DFT results

- SrLa2Te3 [P-3m1, trigonal]: r²SCAN+rVV10 permittivity at 633 nm (ε1) 2.2, permittivity at 633 nm (ε2) 3.7
- Ti4CN3 [Pm-3m]: r²SCAN permittivity at 633 nm (ε1) -4.2, permittivity at 633 nm (ε2) 4.6
- ZrNiAl [Pnma, orthorhombic]: r²SCAN permittivity at 633 nm (ε1) -2.0, permittivity at 633 nm (ε2) 16
- TiPdCuAu [I-4m2, tetragonal]: r²SCAN permittivity at 633 nm (ε1) 7.9, permittivity at 633 nm (ε2) 23